Computed values

We ran PBEsol on randomly located oxygen interstitial defects (O_i) in TiSi$_{2}$ (Cmcm) (concentration of 12.1 per 100 host sites) (remark: a cell changed shape, which a film might not allow) and found that its r.m.s. atomic displacement √⟨u²⟩ relative to the lattice sites is 0.32 angstrom, its largest principal strain against the perfect crystal at equal volume (in any cell, uncertain by up to 2 points) is 6.8 %, its average interstitial–Si coordination number is 1.2 and its average interstitial–Ti coordination number is 3.